Computed values

With B3LYP-D4/C-PCM, we obtain for the third transition state in the aqueous cleavage of the Ge-N bond of GeF3-NHGe(OH)3 (a cluster model of the oxidised surface of a nitride of Ge) by HF with H3O⁺ (3 further explicit waters, etchant at 1 mol/L, its parts already together, associative path; at this point: Ge-F forms and 2 H transfers) a length of the Ge–N bond to the leaving group of 1.965 angstrom, an imaginary frequency magnitude of 62 cm-1, a Ge-F distance (forming bond) of 2.987 angstrom and a ∠(forming bond, bond to LG) of 65 °.